Task: estimate the LAK ΔSCF on r2SCAN geometries result for a Zn atom (neighbours O at 1.97, 2.01 and 2.01 Å; H at 1.80 Å; nearest metal Ga at 2.78 Å; 1.8 Å from the defect) at an O vacancy holding one H (charge +1; as H on metal; the missing O was bonded to 1 In, 1 Ga and 1 Zn; nearest metals Ga at 1.8 Å, Zn at 1.9 Å, In at 2.2 Å, Zn at 3.2 Å and Ga at 3.2 Å) in melt-quenched amorphous InGaZnO4 (quench rate 270 K/ps) (remark: not checked against measurements; a learned potential made the glass; without the cell's charged background, about 0.2 eV higher per unit of positive charge).
Answer: Zn 2p core-level binding energy shift relative to the Zn average in the defect-free film 0.47 eV